First-principles data

| Formula | Symmetry | Case | Theory | QTAIM atomic charge q(Cr) [e] | Atomic magnetic moment of chromium [μB] | Defect relaxation volume [Å^3] | Minimum Cr-N distance [Å] | Minimum Cr-W distance [Å] |
|---|---|---|---|---|---|---|---|---|
| N1 W2 | I4₁/amd, tetragonal | Cr interstitial defect (Crᵢ) | r²SCAN | 0.30 | 0 | 18.1 | 2.08 | 2.20 |